CaLaNiSi (R3m) was studied in r2SCAN+rVV10, where its Si 3p orbital occupancy per atom equals 3.3 and its occupied Si 3p band center relative to the Fermi level equals -2.54 eV. Within DFT (r2SCAN), skutterudite nickel triphosphide is found to have a real relative permittivity (n² − k²) at 633 nm of 17 and an imaginary part of the dielectric function at 633 nm of 14. ordered Hf2.5Zr0.5N2 (C2/m) was studied in DFT (r2SCAN), where its enthalpy of formation equals -1.53 eV per atom. Within DFT (r2SCAN), Sm3Mn4Sn4 (Immm) (remark: 4f moments left out) is found to have a log-log slope of magnetic moment versus volume of 0.42 and a hydrostatic bulk modulus of 71.7 GPa. Within r2SCAN+U, Cu2Ti3Nb(PO4)6 (R3) is found to have a valence-band separation Ev1 − Ev2 within the VBM spin channel of 0.08 eV and an absolute VBM↑–VBM↓ separation of 0.14 eV. Within DFT (r2SCAN), LaPtGe (I4_1md) is found to have a La 5d projected DOS at the Fermi level (states/eV per La atom) of 0.56, a La 4f projected DOS at the Fermi level (states/eV per La atom) of 0.093, a Pt 5d projected DOS at the Fermi level (states/eV per Pt atom) of 0.29, a Ge 4s projected DOS at the Fermi level (states/eV per Ge atom) of 0.016 and a Ge 4p projected DOS at the Fermi level (states/eV per Ge atom) of 0.63. Within DFT (r2SCAN), HfRhPtIn (I-4m2) is found to have a L* (CIELAB colour) of 79, an a* value of -4, a yellowness (b*) of 6 and a C* (CIELAB color) of 8. PdAu6Zn2 (C2/m) was studied in DFT (r2SCAN), where its Pd 4d projected DOS at the Fermi level (states/eV per Pd atom) equals 0.33, its Au 5d projected DOS at the Fermi level (states/eV per Au atom) equals 0.086 and its Zn 3d projected DOS at the Fermi level (states/eV per Zn atom) equals 0.005. ScTi2Al2 (P4/mbm) was studied in DFT (r2SCAN), where its Ti quadrupolar coupling magnitude equals 30.4 MHz, its highest-frequency Ti NQR line equals 6.48 MHz, its aluminum electric field gradient (Vzz) equals 1.96 ×10²¹ V/m², its asymmetry parameter of the electric field gradient at Al equals 0.05, its Al quadrupolar coupling magnitude equals 6.95 MHz and its highest-frequency Al NQR line equals 2.08 MHz. EuAuGe (Imm2) was studied in DFT (r2SCAN), where its shear modulus of elasticity equals 39.4 GPa, its E-modulus equals 99.9 GPa, its Poisson coefficient equals 0.27, its mass density equals 10.5 g cm⁻³, its hydrostatic bulk modulus equals 70.1 GPa and its elastic anisotropy (universal index) equals 0.35. Hf6ZnAl2 (P-62m) was studied in DFT (r2SCAN), where its Al quadrupolar coupling magnitude equals 12.0 MHz and its highest-frequency Al NQR line equals 3.59 MHz. RbPo (Pbam) was studied in r2SCAN+rVV10, where its Bader volume averaged over Rb sites equals 28.4 Å3 and its Bader volume averaged over Po sites equals 53.1 Å3.